crystal  case  method  result
vapor-phase conversion of MoHCl<sub>3</sub> and BH<sub>3</sub> into MoH<sub>2</sub>Cl<sub>2</sub> and BH<sub>2</sub>Cl by exchange of ligands  -  ωB97X-D3(BJ)  length of the reacting Mo–Cl bond in the first reactant 2.22 angstrom; Mayer bond index for the Mo-Cl bond that reacts in the first reactant 1.10; Mo partial charge in the first reactant (Hirshfeld scheme) 0.57 e; length of the reacting B–H bond in the second reactant 1.20 angstrom; MBO of the reacting B–H bond in reactant 2 0.98; q<sub>Hirshfeld</sub>(B) in reactant 2 0.18 e
reaction of MoOCl<sub>3</sub>F with HF to form MoOCl<sub>2</sub>F<sub>2</sub> and HCl in the gas phase  -  ωB97X-D3(BJ)  length of the reacting Mo–Cl bond in the first reactant 2.26 angstrom; Mayer bond index for the Mo-Cl bond that reacts in the first reactant 1.12; Mo partial charge in the first reactant (Hirshfeld scheme) 0.89 e; length of the reacting H–F bond in the second reactant 0.93 angstrom; MBO of the reacting H–F bond in reactant 2 0.97
the gas-phase ligand exchange MoO2(C2H5)Cl + Zn(C2H5)2 → MoO2(C2H5)2 + Zn(C2H5)Cl  -  ωB97X-D3(BJ)  length of the reacting Mo–Cl bond in the first reactant 2.26 angstrom; Mayer bond index for the Mo-Cl bond that reacts in the first reactant 0.98; Mo partial charge in the first reactant (Hirshfeld scheme) 0.88 e; length of the reacting Zn–C bond in the second reactant 1.96 angstrom; MBO of the reacting Zn–C bond in reactant 2 0.97; q<sub>Hirshfeld</sub>(Zn) in reactant 2 0.48 e
reactant complex of the gas-phase ligand exchange MoCp2Cl2 + BH3 → MoHCp2Cl + BH2Cl  singlet  ωB97X-D3(BJ)  d(Mo–Cl) for the bond broken by the reaction 2.46 angstrom; Mayer bond order of the Mo–Cl bond broken in the reaction 0.75; d(B–H) for the bond broken by the reaction 1.21 angstrom; Mayer bond order of the B–H bond broken in the reaction 0.94; d(Mo–H) for the bond formed by the reaction 3.47 angstrom; Mayer bond order of the Mo–H bond formed in the reaction 0.00